First-principles data

Si-site P complexed with H in the vicinity of the Si(001)–Si3N4 interface, in the silicon, 9.3 Å away from interface 1 | TASK (remark: one site in one model; shallow levels aren't counted; the passivant doesn't stay bonded at the defect; its depth differs with its charge) | stable defect charge at E_F − E_V = 0, with E_V that of Si 1 e | stable charge state at the Si CBM 0.00 e
amorphous oxide of Ga and Zn in the atomic ratio 5:1, O atom (bonded to 2 Ga and 1 Zn; 3.44 Å from the defect) at an O vacancy (charge +2; the missing O was bonded to 2 Ga and 1 Zn; nearest metals Ga at 1.6 Å, Ga at 2.4 Å, Zn at 2.8 Å, Ga at 3.4 Å and Ga at 3.6 Å) | HSE06 on r²SCAN geometries (remark: such values missed their lab check; a learned potential made the glass) | ¹⁷O quadrupole coupling constant (C_Q) 6.21 MHz